DFT results

| Formula | Symmetry | Case | Method | Remark | Result |
|---|---|---|---|---|---|
| Zn<sub>2</sub>YLaAs<sub>2</sub>O<sub>2</sub> | P4mm | yttrium vacancy | DD-RSH-CAM | - | (0/−1) defect level above the top of the valence band 0.01 eV; (0/−1) defect level below the bottom of the conduction band 1.77 eV; (−1/−2) defect level above the top of the valence band 0.06 eV; (−1/−2) defect level below the bottom of the conduction band 1.72 eV; (−2/−3) defect level above the top of the valence band 0.13 eV; (−2/−3) defect level below the bottom of the conduction band 1.65 eV |
| α-alumina | - | gallium substituting for aluminum neighboring an interstitial hydrogen atom | PBE0 | - | (+1/−1) defect level above the top of the valence band 5.72 eV |
| AuK<sub>5</sub>P<sub>2</sub> | P6<sub>3</sub>/mmc | erbium substituting for gold | DD-RSH-CAM | 4f levels left out | (+2/+1) defect level above the top of the valence band 0.05 eV; (+2/+1) defect level below the bottom of the conduction band 1.65 eV; (+1/0) defect level above the top of the valence band 0.94 eV; (+1/0) defect level below the bottom of the conduction band 0.76 eV |
| BaGeTeO<sub>6</sub> | P-6c2 | tellurium self-interstitial | DFT-HSE06 | - | (+4/+3) defect level above the top of the valence band 0.87 eV; (+4/+3) defect level below the bottom of the conduction band 4.08 eV; (+3/+2) defect level above the top of the valence band 1.19 eV; (+3/+2) defect level below the bottom of the conduction band 3.75 eV; (+2/+1) defect level above the top of the valence band 3.03 eV; (+2/+1) defect level below the bottom of the conduction band 1.91 eV |
| Au<sub>2</sub>Se<sub>4</sub>O<sub>11</sub> | C2/c | oxygen vacancy, 8f site, fractional coordinates 0.13, 0.05, 0.75 | DFT-HSE06 | further charges may be stable | (+2/+1) defect level above the top of the valence band 1.26 eV; (+2/+1) defect level below the bottom of the conduction band 1.72 eV; (+1/0) defect level above the top of the valence band 1.71 eV; (+1/0) defect level below the bottom of the conduction band 1.27 eV |
| chalcopyrite BeGeAs<sub>2</sub> | - | interstitial hydrogen atom | r2SCAN with HSE06 band edges | - | (+1/−1) defect level above the top of the valence band 0.87 eV; (+1/−1) defect level below the bottom of the conduction band 0.43 eV |
| BaSi6ON8 | Imm2 | C on O's site | DFT-HSE06 | - | (+2/+1) defect level above the top of the valence band 1.19 eV; (+2/+1) defect level below the bottom of the conduction band 4.44 eV; (+1/0) defect level above the top of the valence band 2.27 eV; (+1/0) defect level below the bottom of the conduction band 3.35 eV; (0/−1) defect level above the top of the valence band 2.93 eV; (0/−1) defect level below the bottom of the conduction band 2.70 eV |
| Zn<sub>2</sub>SrBaO<sub>2</sub>Se<sub>2</sub> | P3m1 | lanthanum substituting for barium | DFT-HSE06 | - | (+1/0) defect level above the top of the valence band 3.11 eV; (+1/0) defect level below the bottom of the conduction band 0.03 eV |
| Ti<sub>3</sub>Pb<sub>2</sub>O<sub>8</sub> | C2/m | lead self-interstitial | DFT-HSE06 | further charges may be stable | (+4/+2) defect level above the top of the valence band 0.68 eV; (+4/+2) defect level below the bottom of the conduction band 2.14 eV; (+2/+1) defect level above the top of the valence band 1.85 eV; (+2/+1) defect level below the bottom of the conduction band 0.97 eV; (+1/−1) defect level above the top of the valence band 2.27 eV; (+1/−1) defect level below the bottom of the conduction band 0.54 eV |
| fergusonite lanthanum niobate | - | oxygen self-interstitial | DFT-HSE06 | - | (+2/0) defect level above the top of the valence band 1.17 eV; (+2/0) defect level below the bottom of the conduction band 4.20 eV; (0/−2) defect level above the top of the valence band 2.51 eV; (0/−2) defect level below the bottom of the conduction band 2.85 eV |
| monoclinic C9H7AgN2 | P21, monoclinic | S incorporated on the N sublattice, site 2a at 0.02 0.51 0.29 | r2SCAN+rVV10 with HSE06 band edges | - | (+1/0) defect level above the top of the valence band 1.88 eV; (+1/0) defect level below the bottom of the conduction band 1.89 eV; (0/−1) defect level above the top of the valence band 3.42 eV; (0/−1) defect level below the bottom of the conduction band 0.35 eV |
| LiNbO3-type zinc metatitanate | R3c | cobalt substituting for zinc | DFT-HSE06 | - | (0/−1) defect level above the top of the valence band 4.11 eV; (0/−1) defect level below the bottom of the conduction band 0.46 eV |
| hexagonal germanium dioxide | - | germanium vacancy | DFT-HSE06 | v_Ge(-4) may not be converged; v_Ge can rearrange into a lower defect | (−2/−4) defect level above the top of the valence band 4.59 eV; (−2/−4) defect level below the bottom of the conduction band 0.87 eV |
| CaZnF4 | I41/a | F vacancy | r2SCAN with HSE06 band edges | - | (+1/−1) defect level above the top of the valence band 5.79 eV; (+1/−1) defect level below the bottom of the conduction band 1.97 eV |
| Ba<sub>2</sub>GeTe<sub>2</sub>Se<sub>2</sub> | P2<sub>1</sub>/m | antimony substituting for germanium | r2SCAN+rVV10 with HSE06 band edges | - | (+1/0) defect level above the top of the valence band 0.48 eV; (+1/0) defect level below the bottom of the conduction band 1.07 eV; (0/−1) defect level above the top of the valence band 0.80 eV; (0/−1) defect level below the bottom of the conduction band 0.75 eV |
| wurtzite gallium nitride | P6<sub>3</sub>mc | arsenic substituting for nitrogen neighboring indium substituting for gallium | DFT-HSE06 | - | (+1/0) defect level above the top of the valence band 0.50 eV; (+1/0) defect level below the bottom of the conduction band 2.70 eV |
| ZnMgSe<sub>2</sub> | Pna2<sub>1</sub> | zinc antisite on the selenium site, Wyckoff position 4a (0.07, 0.62, 0.37) | DFT-HSE06 | further charges may be stable | (+2/+1) defect level above the top of the valence band 1.64 eV; (+2/+1) defect level below the bottom of the conduction band 1.48 eV; (+1/0) defect level above the top of the valence band 1.99 eV; (+1/0) defect level below the bottom of the conduction band 1.13 eV; (0/−1) defect level above the top of the valence band 2.76 eV; (0/−1) defect level below the bottom of the conduction band 0.37 eV |
| m-hafnium oxide | - | scandium substituting for hafnium | PBE0 | the host may rearrange around Sc_Hf(+1) | (+1/0) defect level above the top of the valence band 0.65 eV |
| Cd<sub>2</sub>GeSiP<sub>4</sub> | I-4 | indium substituting for cadmium, Wyckoff position 2a (0, 0, 0) | DFT-HSE06 | - | (+1/0) defect level above the top of the valence band 2.05 eV; (+1/0) defect level below the bottom of the conduction band 0.03 eV |
| Al<sub>3</sub>InAs<sub>4</sub> | P-43m | arsenic vacancy | DD-RSH-CAM | - | (−1/−2) defect level above the top of the valence band 1.93 eV; (−1/−2) defect level below the bottom of the conduction band 0.35 eV; (−2/−3) defect level above the top of the valence band 2.06 eV; (−2/−3) defect level below the bottom of the conduction band 0.23 eV |
| cotunnite-type barium fluoride | - | interstitial lithium atom | DFT-HSE06 | further charges may be stable | (+1/0) defect level above the top of the valence band 8.48 eV; (+1/0) defect level below the bottom of the conduction band 0.64 eV |
| RuMg<sub>2</sub>LiH<sub>7</sub> | P6<sub>3</sub>/mmc | ruthenium self-interstitial | r2SCAN with HSE06 band edges | - | (+4/+2) defect level above the top of the valence band 1.94 eV; (+4/+2) defect level below the bottom of the conduction band 2.60 eV; (+2/+1) defect level above the top of the valence band 2.79 eV; (+2/+1) defect level below the bottom of the conduction band 1.76 eV; (+1/0) defect level above the top of the valence band 3.31 eV; (+1/0) defect level below the bottom of the conduction band 1.24 eV |
| Ti<sub>3</sub>O<sub>3</sub>N<sub>2</sub> | Cmcm | chromium substituting for titanium, 8f site, fractional coordinates 0, 0.14, 0.55 | DFT-HSE06 | - | (+2/+1) defect level above the top of the valence band 0.31 eV; (+2/+1) defect level below the bottom of the conduction band 2.42 eV; (+1/0) defect level above the top of the valence band 0.74 eV; (+1/0) defect level below the bottom of the conduction band 2.00 eV; (0/−1) defect level above the top of the valence band 1.14 eV; (0/−1) defect level below the bottom of the conduction band 1.59 eV |
| α-quartz SiO2 | P3221 | Al on Si's site next to S on O's site | DFT-HSE06 | Al_Si–S_O(+3) may not be converged | (+3/+2) defect level above the top of the valence band 0.46 eV; (+3/+2) defect level below the bottom of the conduction band 7.32 eV |